First-principles data

[r2SCAN meta-GGA] non-crystalline InGaZnO4 formed by cooling at 3 kelvin per picosecond, Ga atom (bonded to 4 O; 2.10 Å from the defect) at an O vacancy holding one H (charge +1; as H on metal; the missing O was bonded to 1 In, 1 Ga and 1 Zn; nearest metals In at 1.7 Å, Ga at 2.1 Å, Zn at 2.2 Å, Zn at 2.8 Å and Ga at 3.0 Å) (remark: not checked against measurements; a learned potential made the glass; without the cell's charged background, about 0.2 eV higher per unit of positive charge; with the core hole its sign may differ): ΔEB(Ga 1s, initial state) with respect to the pristine-film Ga average = 0.00 eV, Ga 1s binding energy shift without final-state effects, relative to the same atom in the absence of the defect = -0.20 eV
[r2SCAN meta-GGA] amorphous Ga-Zn-O with Ga:Zn = 1:2, Ga atom (bonded to 4 O; 3.27 Å from the defect) at interstitial H (charge -1; as H on metal; nearest metals Zn at 1.6 Å, Zn at 1.8 Å, Ga at 2.8 Å, Ga at 2.9 Å and Ga at 3.1 Å) (remark: not checked against measurements; a learned potential made the glass; usually not the lowest form at this charge; without the cell's charged background, about 0.2 eV higher per unit of positive charge; with the core hole its sign may differ): ΔEB(Ga 1s, initial state) with respect to the pristine-film Ga average = -0.15 eV, Ga 1s binding energy shift without final-state effects, relative to the same atom in the absence of the defect = -0.23 eV
[r2SCAN meta-GGA] a-InGaZnO (In:Ga:Zn = 1:3:6), Ga atom (bonded to 4 O; 3.05 Å from the defect) at an O vacancy holding two H (charge 0; as two H on metals; the missing O was bonded to 1 In, 1 Ga and 1 Zn; nearest metals Ga at 2.2 Å, Zn at 2.2 Å, In at 2.3 Å, Zn at 3.3 Å and Zn at 3.5 Å) (remark: not checked against measurements; a learned potential made the glass; with the core hole its sign may differ): ΔEB(Ga 1s, initial state) with respect to the pristine-film Ga average = -0.47 eV, Ga 1s binding energy shift without final-state effects, relative to the same atom in the absence of the defect = 0.02 eV
[r2SCAN meta-GGA] a-InGaZnO (In:Ga:Zn = 2:1:1), Ga atom (bonded to 5 O; 3.15 Å from the defect) at an O vacancy holding two H (charge +2; as one H on metal and a hydroxyl; the missing O was bonded to 3 In; nearest metals In at 1.9 Å, In at 2.1 Å, In at 2.3 Å, In at 3.1 Å and Ga at 3.3 Å) (remark: not checked against measurements; a learned potential made the glass; without the cell's charged background, about 0.2 eV higher per unit of positive charge; with the core hole its sign may differ): ΔEB(Ga 1s, initial state) with respect to the pristine-film Ga average = 0.33 eV, Ga 1s binding energy shift without final-state effects, relative to the same atom in the absence of the defect = 0.13 eV
[r2SCAN meta-GGA] amorphous Ga-Zn oxide (Ga:Zn = 5:1), Ga atom (bonded to 4 O; 3.23 Å from the defect) at an O vacancy holding one H (charge -1; as H on metal; the missing O was bonded to 2 Ga and 1 Zn; nearest metals Ga at 1.2 Å, Ga at 1.8 Å, Zn at 2.5 Å, Ga at 3.3 Å and Ga at 3.3 Å) (remark: not checked against measurements; a learned potential made the glass; metals trap two of the electrons, and in HSE06 such forms are almost never as stable as charge +1; without the cell's charged background, about 0.2 eV higher per unit of positive charge; with the core hole its sign may differ): ΔEB(Ga 1s, initial state) with respect to the pristine-film Ga average = 0.06 eV, Ga 1s binding energy shift without final-state effects, relative to the same atom in the absence of the defect = 0.04 eV
[r2SCAN meta-GGA] a-InGaZnO (In:Ga:Zn = 2:1:2), Ga atom (bonded to 4 O; 3.78 Å from the defect) at an O vacancy holding two H (charge 0; as two H on metals; the missing O was bonded to 2 In, 1 Ga and 1 Zn; nearest metals Zn at 1.9 Å, In at 2.2 Å, Ga at 2.3 Å, In at 2.6 Å and Zn at 3.1 Å) (remark: not checked against measurements; a learned potential made the glass; includes a lasting rearrangement of the glass; with the core hole its sign may differ): ΔEB(Ga 1s, initial state) with respect to the pristine-film Ga average = 0.00 eV, Ga 1s binding energy shift without final-state effects, relative to the same atom in the absence of the defect = 0.02 eV
[r2SCAN meta-GGA] a-Ga2O3, Ga atom (with a share of the trapped electrons; neighbours O at 1.90, 1.94, 2.07 and 2.34 Å; nearest metal Ga at 2.46 Å; 1.66 Å from the defect) at an O vacancy (charge 0; the missing O was bonded to 3 Ga; nearest metals Ga at 1.1 Å, Ga at 1.7 Å, Ga at 2.6 Å, Ga at 3.1 Å and Ga at 3.5 Å) (remark: not checked against measurements; a learned potential made the glass; with the core hole its sign may differ): ΔEB(Ga 1s, initial state) with respect to the pristine-film Ga average = 0.42 eV, Ga 1s binding energy shift without final-state effects, relative to the same atom in the absence of the defect = 0.01 eV
[r2SCAN meta-GGA] a-InGaZnO (In:Ga:Zn = 1:3:2), Ga atom (bonded to 4 O; to 5 O without the defect; 2.03 Å from the defect) at an O vacancy (charge +2; the missing O was bonded to 1 In, 1 Ga and 1 Zn; nearest metals Zn at 1.7 Å, Ga at 2.0 Å, In at 2.3 Å, Ga at 2.6 Å and Ga at 2.8 Å) (remark: not checked against measurements; a learned potential made the glass; without the cell's charged background, about 0.2 eV higher per unit of positive charge; with the core hole its sign may differ): ΔEB(Ga 1s, initial state) with respect to the pristine-film Ga average = 0.57 eV, Ga 1s binding energy shift without final-state effects, relative to the same atom in the absence of the defect = 0.65 eV
[r2SCAN meta-GGA] a-InGaZnO (In:Ga:Zn = 4:2:3), Ga atom (bonded to 4 O; 3.96 Å from the defect) at interstitial H (charge +1; as a hydroxyl; nearest metals Zn at 2.5 Å, Zn at 2.7 Å, Zn at 2.8 Å, In at 2.9 Å and Ga at 3.6 Å) (remark: not checked against measurements; a learned potential made the glass; without the cell's charged background, about 0.2 eV higher per unit of positive charge; with the core hole its sign may differ): ΔEB(Ga 1s, initial state) with respect to the pristine-film Ga average = 0.26 eV, Ga 1s binding energy shift without final-state effects, relative to the same atom in the absence of the defect = -0.04 eV
[r2SCAN meta-GGA] a-InGaZnO (In:Ga:Zn = 1:1:4), Ga atom (bonded to 4 O; 3.10 Å from the defect) at interstitial H (charge +1; as a hydroxyl; nearest metals Zn at 2.5 Å, Zn at 2.5 Å, In at 2.6 Å, Zn at 2.7 Å and In at 2.7 Å) (remark: not checked against measurements; a learned potential made the glass; includes a lasting rearrangement of the glass; without the cell's charged background, about 0.2 eV higher per unit of positive charge; with the core hole its sign may differ): ΔEB(Ga 1s, initial state) with respect to the pristine-film Ga average = -0.22 eV, Ga 1s binding energy shift without final-state effects, relative to the same atom in the absence of the defect = -0.01 eV
[r2SCAN meta-GGA] amorphous In-Ga-Zn oxide (In:Ga:Zn = 1:1:2), Ga atom (bonded to 4 O; 3.13 Å from the defect) at interstitial H (charge -1; as H on metal; nearest metals Zn at 1.7 Å, In at 1.9 Å, Zn at 2.3 Å, Zn at 2.9 Å and Ga at 3.1 Å) (remark: not checked against measurements; a learned potential made the glass; usually not the lowest form at this charge; includes a lasting rearrangement of the glass; without the cell's charged background, about 0.2 eV higher per unit of positive charge; with the core hole its sign may differ): ΔEB(Ga 1s, initial state) with respect to the pristine-film Ga average = 0.23 eV, Ga 1s binding energy shift without final-state effects, relative to the same atom in the absence of the defect = -0.08 eV
[r2SCAN meta-GGA] a-InGaZnO (In:Ga:Zn = 2:1:3), Ga atom (bonded to 4 O; 3.40 Å from the defect) at interstitial H (charge +1; as a hydroxyl; nearest metals Zn at 2.5 Å, Zn at 2.5 Å, In at 2.7 Å, Zn at 2.7 Å and In at 3.0 Å) (remark: not checked against measurements; a learned potential made the glass; without the cell's charged background, about 0.2 eV higher per unit of positive charge; with the core hole its sign may differ): ΔEB(Ga 1s, initial state) with respect to the pristine-film Ga average = 0.33 eV, Ga 1s binding energy shift without final-state effects, relative to the same atom in the absence of the defect = -0.01 eV
[r2SCAN meta-GGA] a-InGaZnO (In:Ga:Zn = 5:1:6), Ga atom (bonded to 5 O; 3.97 Å from the defect) at an O vacancy holding one H (charge +1; as H on metal; the missing O was bonded to 1 In and 3 Zn; nearest metals Zn at 1.8 Å, In at 2.1 Å, Zn at 2.4 Å, Zn at 2.4 Å and In at 3.6 Å) (remark: not checked against measurements; a learned potential made the glass; without the cell's charged background, about 0.2 eV higher per unit of positive charge; with the core hole its sign may differ): ΔEB(Ga 1s, initial state) with respect to the pristine-film Ga average = 0.06 eV, Ga 1s binding energy shift without final-state effects, relative to the same atom in the absence of the defect = 0.02 eV
[r2SCAN meta-GGA] amorphous In-Ga-O with In:Ga = 2:1, Ga atom (neighbours O at 1.84, 1.85, 1.85 and 1.95 Å; nearest metal In at 3.13 Å), non-defective cell, melt-quench realization 2 (remark: not checked against measurements; a learned potential made the glass): ΔEB(Ga 1s, initial state) with respect to the pristine-film Ga average = 0.05 eV
[r2SCAN meta-GGA] a-InGaZnO (In:Ga:Zn = 2:2:1), Ga atom (bonded to 4 O; 2.49 Å from the defect) at interstitial H (charge -1; as H on metal; nearest metals In at 1.7 Å, Ga at 2.5 Å, Ga at 2.6 Å, Zn at 3.2 Å and Ga at 3.3 Å) (remark: not checked against measurements; a learned potential made the glass; usually not the lowest form at this charge; includes a lasting rearrangement of the glass; without the cell's charged background, about 0.2 eV higher per unit of positive charge; with the core hole its sign may differ): ΔEB(Ga 1s, initial state) with respect to the pristine-film Ga average = -0.18 eV, Ga 1s binding energy shift without final-state effects, relative to the same atom in the absence of the defect = 0.02 eV
[r2SCAN meta-GGA] amorphous In-Ga-Zn oxide (In:Ga:Zn = 1:2:1), Ga atom (neighbours O at 1.86, 1.87, 1.88 and 1.93 Å; nearest metal Ga at 2.89 Å; 2.59 Å from the defect) at an O vacancy (charge +2; the missing O was bonded to 1 In and 2 Ga; nearest metals Ga at 2.0 Å, In at 2.4 Å, Ga at 2.6 Å, Zn at 2.6 Å and In at 3.2 Å) (remark: not checked against measurements; a learned potential made the glass; includes a lasting rearrangement of the glass; without the cell's charged background, about 0.2 eV higher per unit of positive charge; with the core hole its sign may differ): ΔEB(Ga 1s, initial state) with respect to the pristine-film Ga average = 0.64 eV, Ga 1s binding energy shift without final-state effects, relative to the same atom in the absence of the defect = 0.33 eV
[r2SCAN meta-GGA] amorphous In-Ga-O with In:Ga = 1:5, Ga atom (neighbours O at 1.82, 1.83, 1.85 and 1.92 Å; nearest metal Ga at 2.80 Å; 2.62 Å from the defect) at interstitial H (charge +1; as a hydroxyl; nearest metals Ga at 2.4 Å, Ga at 2.6 Å, In at 2.7 Å, Ga at 2.9 Å and Ga at 3.6 Å) (remark: not checked against measurements; a learned potential made the glass; without the cell's charged background, about 0.2 eV higher per unit of positive charge; with the core hole its sign may differ): ΔEB(Ga 1s, initial state) with respect to the pristine-film Ga average = 0.17 eV, Ga 1s binding energy shift without final-state effects, relative to the same atom in the absence of the defect = 0.28 eV
[r2SCAN meta-GGA] a-InGaZnO (In:Ga:Zn = 4:1:1), Ga atom (bonded to 4 O; 3.63 Å from the defect) at an O vacancy (charge +2; the missing O was bonded to 3 In and 1 Zn; nearest metals In at 2.3 Å, In at 2.4 Å, In at 2.4 Å, Zn at 2.7 Å and Ga at 3.6 Å) (remark: not checked against measurements; a learned potential made the glass; includes a lasting rearrangement of the glass; without the cell's charged background, about 0.2 eV higher per unit of positive charge; with the core hole its sign may differ): ΔEB(Ga 1s, initial state) with respect to the pristine-film Ga average = -0.25 eV, Ga 1s binding energy shift without final-state effects, relative to the same atom in the absence of the defect = 0.05 eV
[r2SCAN meta-GGA] amorphous In-Ga-O with In:Ga = 1:1, Ga atom (neighbours O at 1.80, 1.86 and 1.89 Å; H at 1.62 Å; nearest metal Ga at 2.83 Å; 1.62 Å from the defect) at an O vacancy holding one H (charge -1; as H on metal; the missing O was bonded to 1 In and 2 Ga; nearest metals Ga at 1.9 Å, Ga at 2.0 Å, In at 2.2 Å, In at 3.1 Å and Ga at 3.2 Å) (remark: not checked against measurements; a learned potential made the glass; it may ionize in a larger cell; metals trap two of the electrons, and in HSE06 such forms are almost never as stable as charge +1; without the cell's charged background, about 0.2 eV higher per unit of positive charge; with the core hole its sign may differ): ΔEB(Ga 1s, initial state) with respect to the pristine-film Ga average = 0.16 eV, Ga 1s binding energy shift without final-state effects, relative to the same atom in the absence of the defect = 0.13 eV